Simulation summary

formula  space group  method  electronic dielectric permittivity εel (r2SCAN meta-GGA)
molybdenum disilicide  P6222, no. 180  r2SCAN  29.05
Co2PtRb2Te6  P-31m, no. 162  r2SCAN  12.69
ZrSnO4  P2/c  r2SCAN  4.42
MgAlPS  R3m  r2SCAN  5.43
ordered Ge0.5Si0.5N  Pna21, no. 33  r2SCAN  5.10
CsHfO3Rb  C2/c, no. 15  r2SCAN  3.03
GaLiO6Ti2  R3, no. 146  r2SCAN  5.14
BeMgTe2  I-42d, no. 122  r2SCAN  5.96
ordered In0.5Al0.5N  P-4m2, no. 115  r2SCAN  5.67
As2Cs2O16SnTiW2  Pm, no. 6  r2SCAN  2.98
AsNa2SbSe4  P-1, no. 2  r2SCAN  8.51
LuNdO6Sc2  Pmc21, no. 26  r2SCAN  4.47